Simulation summary

Formula & System & Theory & Remark & Lattice constant a [Å] & Lattice constant b [Å] & Lattice constant c [Å] & Volume per formula unit [Å³] \\
\hline
TiO$_{2}$/HfO$_{2}$ superlattice (anatase structure, (001) orientation) & 3 and 1 cation planes in turn, stress-free, space group P-421m, the ideal anatase cell's axes a ≤ b & LDA & not checked against measurements & 3.795 & 3.795 & 9.730 & 35.03 \\